First-principles data

We ran r²SCAN on B2 RhAl in Pm-3m (-1% biaxial strain in the (111) plane) and found that its theoretical VBM–CBM gap is 0.00 eV.

When CsKLi2Te2 in P4mm is calculated with TASK, the theoretical VBM–CBM gap is 4.43 eV.